Calculated properties

Compound & Space group & Case & Method & Remark & Result & expt. \\
\hline
tetragonal SrPd$_{2}$Ge$_{2}$ & I4/mmm & at 8 GPa & revTPSS & - & N(E) within ~0.2 eV of E$_{F}$ 0.566 states/eV per atom & - \\
tetragonal RuFe$_{2}$Pt & P4/mmm & - & DFT-PBEsol & not the ground state & N(E) within ~0.2 eV of E$_{F}$ 1.491 states/eV per atom; average Fermi velocity 2.161 10⁵ m/s; spin polarisation of the electronic states near the Fermi level -31.38 %; maximum local spin moment 2.492 Bohr magnetons & - \\
NbAlN2 & P-3m1 & +1.2% biaxial strain in the (0001) plane & DFT-PBEsol & - & N(E) within ~0.2 eV of E$_{F}$ 0.277 states/eV per atom & - \\
rhombohedral Fe$_{5}$Ni & R-3m & - & DFT-PBE & - & N(E) within ~0.2 eV of E$_{F}$ 0.944 states/eV per atom; spin polarisation of the electronic states near the Fermi level -52.76 %; maximum local spin moment 2.813 Bohr magnetons & - \\
rhombohedral ordered W$_{0.5}$Mo$_{0.5}$ & R-3m & - & DFT (LDA) & - & N(E) within ~0.2 eV of E$_{F}$ 0.752 states/eV per atom; average Fermi velocity 7.170 10⁵ m/s; total energy with respect to the P21/m structure 413.1 meV per atom & - \\
Cr3Ga & Pm-3n & - & DFT (r2SCAN) & - & N(E) within ~0.2 eV of E$_{F}$ 0.644 states/eV per atom & - \\
tetragonal SiPb & I-4m2 & on the lattice of SiSn & DFT (LDA) & - & N(E) within ~0.2 eV of E$_{F}$ 0.399 states/eV per atom; average Fermi velocity 13.13 10⁵ m/s & - \\
WC-type tantalum arsenide & - & -3% biaxial strain in the (0001) plane & optB88-vdW & - & N(E) within ~0.2 eV of E$_{F}$ 0.110 states/eV per atom; elastic strain energy 24.55 meV per atom; mean in-plane stress σ$_{∥}$ (positive = tensile) -7.627 GPa & - \\
monoclinic TaVS$_{5}$ & Pm & at 5 GPa & DFT (LDA) & - & N(E) within ~0.2 eV of E$_{F}$ 0.405 states/eV per atom & - \\
tetragonal gallium antimonide & P4/nmm & - & rev-vdW-DF2 & doubtful & N(E) within ~0.2 eV of E$_{F}$ 0.491 states/eV per atom; average Fermi velocity 8.551 10⁵ m/s & - \\
isoferroplatinum (Pt$_{3}$Fe) & - & - & DFT-PBE & - & N(E) within ~0.2 eV of E$_{F}$ 1.030 states/eV per atom; average Fermi velocity 3.342 10⁵ m/s; spin polarisation of the electronic states near the Fermi level -35.42 %; maximum local spin moment 3.244 Bohr magnetons & ordered moment 3.3 μB (Cu3Au type, for Fe, 0 K, saturation moment) \\
monoclinic titanium monoxide & - & - & rev-vdW-DF2 & - & N(E) within ~0.2 eV of E$_{F}$ 0.358 states/eV per atom & - \\
La2TiRuO6 & P4/mmm & at 8 GPa & DFT (r2SCAN) & - & N(E) within ~0.2 eV of E$_{F}$ 0.252 states/eV per atom & - \\
tetragonal Ti$_{2}$CN & P4/mmm & at 2 GPa & DFT-PBEsol & - & N(E) within ~0.2 eV of E$_{F}$ 0.307 states/eV per atom; average Fermi velocity 6.110 10⁵ m/s & - \\
Au2CdSnO4 & P4mm & - & optB88-vdW & - & N(E) within ~0.2 eV of E$_{F}$ 0.253 states/eV per atom & - \\
L10 NiFe & P4/mmm & -0.75% biaxial strain in the (001) plane & AM05 & - & N(E) within ~0.2 eV of E$_{F}$ 0.634 states/eV per atom; average Fermi velocity 4.577 10⁵ m/s; spin polarisation of the electronic states near the Fermi level -35.43 %; maximum local spin moment 2.559 Bohr magnetons & unstrained Fe0.5Ni0.5 (alloy, Fm-3m): ordered moment 2.54 μB (single crystal, for Fe, 300 K, disordered, neutron scattering) \\
tetragonal Al$_{2}$Pt & P4/mmm & - & DFT (r2SCAN) & - & N(E) within ~0.2 eV of E$_{F}$ 0.390 states/eV per atom; average Fermi velocity 8.442 10⁵ m/s & - \\
tetragonal ordered Hf$_{0.5}$Zr$_{0.5}$N & P4/mmm & +2% uniaxial strain along [100] & DFT (r2SCAN) & - & N(E) within ~0.2 eV of E$_{F}$ 0.303 states/eV per atom; average Fermi velocity 10.27 10⁵ m/s; elastic strain energy 5.020 meV per atom; σ (uniaxial, tension positive) 6.959 GPa & - \\
trigonal Ge$_{2}$VSbTe$_{5}$ & P3m1 & -1.5% biaxial strain in the (0001) plane & rev-vdW-DF2 & - & N(E) within ~0.2 eV of E$_{F}$ 0.456 states/eV per atom; spin polarisation of the electronic states near the Fermi level 91.56 %; maximum local spin moment 2.089 Bohr magnetons; elastic strain energy 3.411 meV per atom; mean in-plane stress σ$_{∥}$ (positive = tensile) -1.264 GPa & - \\
4H-Au & P63/mmc & - & DFT-PBE & - & N(E) within ~0.2 eV of E$_{F}$ 0.297 states/eV per atom & - \\
B1 yttrium monosulfide & - & - & DFT-PBEsol & - & N(E) within ~0.2 eV of E$_{F}$ 0.458 states/eV per atom; average Fermi velocity 8.675 10⁵ m/s & - \\
orthorhombic ordered Co$_{2}$Hf$_{0.5}$Zr$_{0.5}$Si$_{2}$ & Cmmm & at 2.5 GPa & LAK & - & N(E) within ~0.2 eV of E$_{F}$ 0.401 states/eV per atom & - \\
monoclinic AlAg & C2/m & +1% biaxial strain in the (100) plane, other dimensions held & PBE+D4 & - & N(E) within ~0.2 eV of E$_{F}$ 0.360 states/eV per atom; average Fermi velocity 9.532 10⁵ m/s; elastic strain energy 2.270 meV per atom; mean in-plane stress σ$_{∥}$ (positive = tensile) 2.038 GPa & - \\
rhombohedral HfNb & R-3m & - & DFT (LDA) & - & N(E) within ~0.2 eV of E$_{F}$ 1.482 states/eV per atom; average Fermi velocity 4.794 10⁵ m/s & - \\